Q: What does HISS give for oxygen vacancy near the Al₂O₃/Al₀.₂₅Ga₀.₇₅N(0001) interface (0.8 Å from interface 1 into the amorphous Al₂O₃ layer, Ga-polar Al₀.₂₅Ga₀.₇₅N(0001) in contact with a-Al₂O₃, site with 2 Al, 1 Ga nearest neighbours) (remark: one site in one model; a metastable level in HSE06; the same calculation in HSE06 missed its lab check)?
A: The ε(+1/0) − E_VBM, Al₀.₂₅Ga₀.₇₅N is 2.85 eV.

Task: estimate the TASK result for an N DB with two Si back bonds and one Ga back bond near the Si₃N₄/Al₀.₂₅Ga₀.₇₅N interfaces on the polar faces (1.1 Å into the amorphous Si3N4 from interface 1, the metal face, (0001), of Al0.25Ga0.75N against Si3N4) (remark: one site in one model; one charge is only metastable; the glass itself may hold the carrier; the same calculation in HSE06 missed its lab check).
Answer: ε(+1/0) − E_VBM, Al₀.₂₅Ga₀.₇₅N 0.70 eV